DFT results

PBEsol ΔSCF on r2SCAN geometries predicts that the Re_Ge defect in diamond-cubic Ge (at the measured lattice, charge -1, atom: Ge with 1 Re at 2.39 Å and 3 Ge at 2.46 Å, 2.4 Å from the defect) (remark: such values missed their lab check; one k-point can split like atoms by about 0.3 eV) has a Ge 2p BE shift vs. pristine crystal of -0.70 eV.

PBEsol ΔSCF on r2SCAN geometries predicts that the Ge_Al-V_O complex in alpha-Al₂O₃ (charge -1, atom: Ge with 5 O at 2.10 to 2.51 Å, part of the defect) (remark: such values missed their lab check) has a ΔEB(Ge 2p) relative to Ge_Al (q = +1) of -3.38 eV.